Computed values

orthorhombic TiSi2 (Cmcm, No. 63), S bound to the Ti vacancy, S adjacent to 8 Si by r2SCAN+rVV10 on rescaled r2SCAN geometries (remark: not checked against measurements) -> vacancy trapping energy of interstitial sulfur neglecting zero-point energy (positive when trapping is favorable) 3.13 eV, vacancy trap binding energy for the sulfur interstitial (attraction positive, r2SCAN ZPVE included) 3.15 eV